crystal  space group  theory  remark  ΔE_mix vs. Cmme RhCuAl2 and Cmme CoCuAl2 [meV per atom]
CoRhCu2Al4  Cmm2  HSE06  doubtful: it includes the strain energy of another functional's geometry  9.144
orthorhombic Al8Co3Cu4Rh  Imm2  TM  doubtful: it includes the strain energy of another functional's geometry  5.001